Task: estimate the r2SCAN+rVV10 result for trigonal VMo2Se2S4 (P3m1, no. 156).
Answer: site-projected magnetic moment of V 0.97 μ_B

Task: estimate the r2SCAN+rVV10 result for monoclinic Cu2SbBr6 (C2/m, no. 12).
Answer: site-projected magnetic moment of Cu 0.30 μ_B

Q: What does r2SCAN give for hexagonal Ce5Si3 (P6_3/mcm, no. 193)?
A: The site-projected magnetic moment of Si is -0.10 μ_B.

Task: estimate the r2SCAN+rVV10 result for monoclinic Rb3Pu2HfS6 (C2/m, no. 12).
Answer: site-projected magnetic moment of Pu 4.94 μ_B and site-projected magnetic moment of Hf 0.12 μ_B

Q: What does r2SCAN give for rhombohedral TlBe2PuF8 (R-3, no. 148)?
A: The site-projected magnetic moment of Pu is 4.42 μ_B.

Task: estimate the r2SCAN+U result for monoclinic Ba2YMoO6 (P2_1/c, no. 14).
Answer: site-projected magnetic moment of Mo 0.53 μ_B

Q: What does r2SCAN give for rhombohedral Cs4Tl2O (R-3m, no. 166)?
A: The site-projected magnetic moment of Tl is 0.09 μ_B.

Task: estimate the r2SCAN result for monoclinic K3Zn2PtO6 (C2/m, no. 12).
Answer: site-projected magnetic moment of Pt 0.27 μ_B

Q: What does r2SCAN give for Cu4BrCl5 (Pmmn)?
A: The site-projected magnetic moment of Br is 0.08 μ_B.

Q: What does r2SCAN+U give for Ca6La2Mn7CrO24 (P-1)?
A: The site-projected magnetic moment of Cr is -2.34 μ_B.

Q: What does r2SCAN+U give for Rb2FePu3O12 (C2/m)?
A: The site-projected magnetic moment of Fe is 3.90 μ_B.

Task: estimate the r2SCAN+U result for orthorhombic CsAlVF6 (Imma, no. 74).
Answer: site-projected magnetic moment of V 2.27 μ_B

Task: estimate the r2SCAN+U result for triclinic CoSb3(PO4)6 (P1, no. 1).
Answer: site-projected magnetic moment of Co 3.13 μ_B

Task: estimate the r2SCAN+U result for monoclinic Hg3VTe2F6 (C2/m, no. 12).
Answer: site-projected magnetic moment of V 0.79 μ_B

Task: estimate the r2SCAN+U+rVV10 result for monoclinic MnCl4 (P2/c, no. 13).
Answer: site-projected magnetic moment of Mn 3.06 μ_B

Task: estimate the r2SCAN result for monoclinic Ra2CaPaO6 (C2/m, no. 12).
Answer: site-projected magnetic moment of Pa 0.06 μ_B

Task: estimate the r2SCAN result for rhombohedral YSc2Ni9 (R-3m, no. 166).
Answer: site-projected magnetic moment of Y -0.05 μ_B and site-projected magnetic moment of Sc -0.08 μ_B

Q: What does r2SCAN give for monoclinic WCoNi4 (C2/m, no. 12)?
A: The site-projected magnetic moment of Co is 1.93 μ_B.

Q: What does r2SCAN give for orthorhombic V2Ru3Rh3 (Pmmm, no. 47)?
A: The site-projected magnetic moment of V is -0.07 μ_B.

Task: estimate the r2SCAN result for Sr8Ca2Ag (Immm).
Answer: site-projected magnetic moment of Ca 0.05 μ_B and site-projected magnetic moment of Ag 0.03 μ_B

Task: estimate the r2SCAN result for monoclinic BaCuNpS4 (P2_1/m, no. 11).
Answer: site-projected magnetic moment of Cu -0.03 μ_B and site-projected magnetic moment of Np 3.09 μ_B

Task: estimate the r2SCAN+rVV10 result for orthorhombic CsHgPuSe3 (Cmcm, no. 63).
Answer: site-projected magnetic moment of Pu 4.86 μ_B

Task: estimate the r2SCAN result for orthorhombic V6FeGa (Amm2, no. 38).
Answer: site-projected magnetic moment of Fe 2.06 μ_B

Task: estimate the r2SCAN result for rhombohedral Cs4EuMg3F12 (R-3m, no. 166).
Answer: site-projected magnetic moment of Eu 6.74 μ_B